DFT-PBEsol gives CrAl2Y6N3 (C2/m) (remark: not the ground state; doubtful: the cell and its end members may not have kept one structure) an alloy formation enthalpy from the R-3m parent compounds Y2CrN and Y2AlN of -12.56 meV per atom.